Calculated properties

crystal & system & theory & conduction band minimum below the vacuum level [eV] \\
\hline
In$_3$Se$_2$S & free-standing 2D crystal & HSE06@PBE & 4.4 \\
Al$_2$SeS & free-standing 2D crystal & DFT (LDA) & 4.1 \\
GeS & sheet & HSE06@PBE & 2.9 \\
Hg$_6$Si$_2$O$_7$ & free-standing 2D crystal & DFT-PBE & 3.6 \\